Calculations on perovskite SrHfO₃:La,Li (1 La_Sr + 1 Li_Sr per 8 f.u.) (lowest arrangement found, stress-free, space group Pm, pseudocubic axes a ≤ b ≤ c) with PBEsol (remark: not checked against measurements; includes local shifts around the defects) yield a mean polar off-centring of hafnium along the a axis of 0.027 Å, a mean polar off-centring of hafnium along the b axis of 0.000 Å, a mean Hf polar displacement along the c axis of 0.043 Å and a point-charge polarization with formal ionic charges of 11.7 μC/cm2.
With r²SCAN+rVV10, we obtain for a perovskite SrHfO₃ supercell of 8 formula units with 1 Hf replaced by W and 1 Sr removed (lowest arrangement found, stress-free, space group P1, pseudocubic axes a ≤ b ≤ c) (remark: not checked against measurements; includes local shifts around the defects) a mean polar off-centring of hafnium along the a axis of 0.011 Å, a mean polar off-centring of hafnium along the b axis of 0.011 Å and a mean Hf polar displacement along the c axis of 0.030 Å.
Calculations on SrHfO₃ (perovskite, 8 f.u.) with Bi-for-Sr substitution (×2) and Sr vacancy (×1) (lowest arrangement found, stress-free, space group Pm, pseudocubic axes a ≤ b ≤ c) with PBEsol (remark: not checked against measurements; includes local shifts around the defects) yield a mean polar off-centring of hafnium along the a axis of 0.000 Å, a mean polar off-centring of hafnium along the b axis of 0.020 Å and a mean Hf polar displacement along the c axis of 0.040 Å.